Simulation summary

[DFT-PBEsol] baddeleyite (zirconium dioxide), +1.5% axial strain in the [010] direction: ΔE vs. the undeformed cell = 2.018 meV per atom, applied uniaxial stress (σ > 0 for tension) = 3.798 GPa
[DFT-PBEsol] GeSi3 (C2), -1.5% biaxial strain in the (001) plane: maximum first-shell bond length around germanium = 2.454 Å, out-of-plane strain ε⊥ for the (001) orientation = 0.976 %
[DFT-PBE] YAuO2 (#194), -1.5% biaxial strain parallel to (0001) (remark: doubtful): birefringence Δn (ne − no) = -0.101
[DFT-PBE] NaAgO (I4/mmm): static εr = 6.7
[DFT-PBE] InGa3As2Sb2 (Pm), +3.38% shear strain between [001] and [010]: average distance from each atom to its closest neighbor = 2.586 Å, shortest Ga–neighbor distance in the first coordination shell = 2.531 Å, maximum first-shell bond length around gallium = 2.714 Å
[DFT-PBEsol] TaNbBi2 (Imm2): formation energy = 0.37 eV atom⁻¹
[DFT-PBE] MoSe2 (molybdenum diselenide) (#205), same cell size and shape as RuSe2: net magnetic moment μ = 0.43 Bohr magnetons per atom
[vdW-DF-C09] WVC2 (#25): formation energy = -0.22 eV atom⁻¹
[DFT (r2SCAN)] Rb2FBr (P4/mbm), -0.5% uniaxial strain along [100]: ΔE vs. the undeformed cell = 0.064 meV per atom, applied uniaxial stress (σ > 0 for tension) = -0.136 GPa
[DFT-PBEsol] ordered Y3Sc0.5In0.5N4 (#12): directionally averaged hole effective mass (harmonic mean) = 0.528 m0
[PBE0] MgCd2ZnS4 (P3m1): calculated minimum direct band gap = 3.405 eV
[PET-OMAD-S (machine-learned potential)] wurtzite gallium antimonide, -3% biaxial strain parallel to (10-10): ΔE vs. the undeformed cell = 15.85 meV per atom, mean in-plane stress σ∥ (positive = tensile) = -3.062 GPa
[PET-OMAD-S (machine-learned potential)] Pt3S3Te2Se, sheet, +1% biaxial strain in its plane: ΔE vs. the undeformed cell = 1.723 meV per atom, mean in-plane stress (σxx + σyy)/2 (negative in compression) = 0.687 N/m
[DFT-PBE] GaSe (gallium(II) selenide), free-standing 2D crystal, uniaxial strain of -3% in the sheet plane, transverse to the shortest primitive vector: ionization potential (IP) = 5.84 eV
[GLLB-SC] ScGaO3 (#155): calculated minimum direct band gap = 6.299 eV
[DFT (r2SCAN)] NbWS2Se2 (P3m1): near-Fermi-level density of states (DOS, window half-width ≈ 0.2 eV) = 0.441 states/eV per atom
[DFT-PBEsol] ordered In0.75Ga0.25Te0.5Se0.5 (#5), +2.25% biaxial strain parallel to (010): maximum first-shell bond length around gallium = 2.661 Å, out-of-plane strain ε⊥ for the (010) orientation = -1.595 %
[DFT-PBE] ordered Mg0.2Zn0.8O (#166), +2.25% shear, axes [0001] and [11-20]: average distance from each atom to its closest neighbor = 2.137 Å, shortest Zn–neighbor distance in the first coordination shell = 2.144 Å, maximum first-shell bond length around zinc = 2.206 Å
[PET-OMat-S (machine-learned potential)] TaOS (Cmmm), at 2 GPa: atomic volume = 15.4 Å^3/atom
[optB88-vdW] WReS2Se2 (#187), at a pressure of 2 GPa: spin polarization near the Fermi level = -12.82 %, maximum local spin moment = 0.317 μ_B
[RPBE] Pt3Cd3Ga2 (#25), at a pressure of 16 GPa: calculated E_gap = 0.00 eV
[MACE-MPA-0 (machine-learned potential)] ZrGeO4 (zirconium germanate) (#26): lowest Γ-point phonon frequency excluding acoustic modes (imaginary reported as negative) = 74.57 1/cm
[DFT (r2SCAN)] ThB12 (thorium dodecaboride) (#225): cell length a = 7.598 Å, crystal density = 5.477 g/cc, average distance from each atom to its closest neighbor = 1.831 Å, shortest B–neighbor distance in the first coordination shell = 1.748 Å, maximum first-shell bond length around boron = 1.812 Å; vs lab value: a = 7.612 Å (fcc)
[GW (G0W0 from PBE)] Na2HCl (R-3m), +3% biaxial strain in the (0001) plane: calculated minimum direct band gap = 6.438 eV